Calculated properties

substitutional N on an O site near the amorphous Al₂O₃/amorphous InGa₃Zn₂O₈ interface, 6.3 Å from interface 1 in a-InGa₃Zn₂O₈, coordinated by 1 Ga, 2 In and 1 Zn by HISS (remark: one site in one model; a metastable level in HSE06; the glass itself may hold the carrier; includes a wider rearrangement of the stack; not converged with the cell's size; its depth differs with its charge; the same calculation in HSE06 missed its lab check) -> transition level above valence band of amorphous InGa3Zn2O8 (+2/+1) 2.82 eV
hydroxylated hexagonal La2O3(0001), with 10.0 OH per nm², adsorbed product of the step O-H* + Si2Cl6 → O-Si(SiCl3)Cl2* + HCl (SiCl3 = trichlorosilyl), coverage 0.83 per nm² by r²SCAN on r²SCAN+rVV10 geometries (remark: one of several forms of this termination; the surface is metastable, as it has a lower form; the product may have lower forms) -> shift of the vacuum level by the adsorbate (relative to the adsorbate-free surface) 2.11 eV